DFT results

r²SCAN+rVV10 run on Fm-3m Ag(111) on P-3m1 Ba5Ta4O15(0001) finished: shortest nearest-neighbor distance across the interface = 2.88 Å, interface dipole = 2.14 eV
HSE06 with r²SCAN's spin-orbit shift run on bilayer with GaSe on top of PdS₂ finished: calculated bandgap of PdS₂ = 2.21 eV, calculated bandgap of GaSe = 2.98 eV
r²SCAN+rVV10 run on GeSb₂Te₄(0001) [R3̄m]/K₂PdCl₆(111) [Fm3̄m] finished: work of separation W_sep = 0.230 J/m², shortest nearest-neighbor distance across the interface = 3.40 Å, interface dipole = -0.726 eV
r²SCAN run on Sc₂Ge₂O₇ (scandium digermanate) (space group P2₁/c, #14) finished: volume = 12.3 Å³/atom
r²SCAN+rVV10 run on BaZrO₃(110) [Pm3̄m]/Gd₂Ti₂O₇(110) [Fd3̄m] finished: work of separation W_sep = 1.46 J/m², shortest nearest-neighbor distance across the interface = 1.80 Å, interface dipole = 0.429 eV
r²SCAN+rVV10 run on Ba₄As₂O(001) [I4/mmm]/Cu₂ZnGeSe₄(001) [I4̄2m] finished: work of separation W_sep = 0.807 J/m², shortest nearest-neighbor distance across the interface = 2.33 Å, interface dipole = -1.22 eV
HSE06+SOC run on GaAs₀.₂₅P₀.₇₅/In₀.₀₆₂₅Al₀.₉₃₇₅As heterojunction on AlP₀.₇₅Sb₀.₂₅(001) finished: conduction band lineup (In₀.₀₆₂₅Al₀.₉₃₇₅As measured from GaAs₀.₂₅P₀.₇₅) = -0.0548 eV, valence band lineup (GaAs₀.₂₅P₀.₇₅ measured from In₀.₀₆₂₅Al₀.₉₃₇₅As) = 0.276 eV, calculated bandgap of GaAs₀.₂₅P₀.₇₅ = 1.68 eV, calculated bandgap of In₀.₀₆₂₅Al₀.₉₃₇₅As = 1.90 eV
HSE06+SOC run on ZnTe/In₀.₁₂₅Al₀.₈₇₅As₀.₁₂₅P₀.₀₆₂₅Sb₀.₈₁₂₅ heterojunction on GaAs₀.₁₂₅Sb₀.₈₇₅(110) (remark: this method failed a lab check: barrier for electrons) finished: conduction band lineup (In₀.₁₂₅Al₀.₈₇₅As₀.₁₂₅P₀.₀₆₂₅Sb₀.₈₁₂₅ measured from ZnTe) = -0.243 eV